Computed values

FeCoB [Ima2], +0.75% biaxial strain in the (001) plane
functional: DFT-LDA
lattice parameter a: 4.139 Å
length of lattice vector b: 4.958 Å
lattice constant c: 4.885 Å
crystallographic density Dx: 8.321 g cm⁻³
mean nearest-neighbour (NN) spacing: 2.089 Å
shortest Co–neighbor distance in the first coordination shell: 2.089 Å

Bi3AsSeSTe4, 2D form
functional: PBE0@PBE
computed electronic band gap: 1.83 eV

Si2GeSn [R3m, #160], uniaxial strain ∥ [1-100]: +2.4%
functional: DFT-LDA
average volume per atom: 24.3 Å³ per atom

Pb3STe2 [I4/mmm, #139], under biaxial strain of -0.8% in the (001) plane
functional: r²SCAN
hole eff. mass (directional harmonic avg.): 0.143 m₀
E_strained − E_unstrained: 1.669 meV per atom
⟨σ∥⟩ (tension positive): -1.026 GPa

gallium phosphide [R-3m, #166]
functional: GGA-PBE
Voigt–Reuss–Hill shear modulus: 49.93 GPa
Hill-averaged Young's modulus: 120.7 GPa
elastic stiffness coefficient c11: 138.3 GPa
elastic stiffness coefficient c12: 36.81 GPa
elastic stiffness coefficient c13: 24.56 GPa
observed: GaP (F-43m): shear modulus = 56.5 GPa, Young's modulus = 142 GPa

AlBNAs [Pmm2, #25], constrained to the GaBNAs lattice
functional: GGA-PBEsol
computed electronic band gap: 0.00 eV

InGa3Te2Se2 [P3m1], -1.6% biaxial strain in the (0001) plane
functional: vdW-DF-cx
average volume per atom: 28.3 Å³ per atom

NaCl-type hafnium carbide, sheared by +1.12% between the [001] and [110] axes
functional: DFT-LDA
remark: without LO-TO splitting
highest-frequency Γ mode without LO–TO splitting: 464 cm⁻¹